Computed values

ScRhPtZn (F-43m), (110) surface, t_film = 6.6 Å; DFT-LDA; E_vac − EF: 4.2 eV
ScGeTaO6 (P4_2nm), (100) surface, t_film = 7.0 Å; HSE06 hybrid DFT; conduction band minimum below the vacuum level: 4.2 eV
CdVO3 (Pnma), (100) surface, t_film = 14.3 Å; HSE06 hybrid DFT; computed electronic band gap: 2.5 eV
Co3Pd, film, in (0001) orientation,, thickness ≈ 8 Å; r2SCAN meta-GGA; magnetic moment per atom: 1.5 μ_B/atom
HgP2 (Cm); HISS+SOC (remark: doubtful); average electron effective mass: 0.11 m₀
Rb2NaMnF6, (100) film, about 12 Å thick, with Br for the outermost F; AM05; computed electronic band gap: 0.0 eV
Ba4Mg3Ag (P4/mmm), (110) surface, t_film = 5.9 Å; HSE06 hybrid DFT (remark: doubtful: it includes the strain energy of another functional's geometry); surface formation energy: 0.4 J/m2
Cs2TcBr6 (Fm-3m); DFT (PBEsol); enthalpy of formation: -1.2 eV per atom
Al4NP3 (R3m), Sb substituting for P (site 3 of 3), 1 in 12; HSE06 hybrid DFT; computed largest Eg near the Fermi energy: 0.383 eV; computed HOMO-LUMO gap: 0.383 eV
Ta4NbVN6 (P-6); r2SCAN meta-GGA; density of states within about 0.4 eV of the Fermi energy: 0.156 states/eV per atom
SrFeO6I (P312); BLYP (remark: not the ground state; doubtful: it includes the strain energy of another functional's geometry); enthalpy of formation: -1.0 eV per atom
CdZn6O7 (C2); MACE-MPA-0+D3(BJ) (machine-learned potential); enthalpy of formation: -1.5 eV per atom
Co2AgAl (P-6m2), (11-20) surface, t_film = 4.0 Å; HSE06 hybrid DFT (remark: doubtful: it includes the strain energy of another functional's geometry); surface formation energy: 1.3 J/m2
K2Na2OBr2 (I4/mmm); WC; average electron effective mass: 0.37 m₀
LaFe2PN (Cmcm), (100) surface, t_film = 3.7 Å; SOGGA; density of states within about 0.2 eV of the Fermi energy: 0.832 states/eV per atom
Ge2Si3C2 (Cm), neutral Va_{C} (site 2 of 4), 42-atom cell, chemical potentials of the pure elements; HSE06 hybrid DFT (remark: doubtful: it includes the strain energy of another functional's geometry); formation energy E_f: -0.2 eV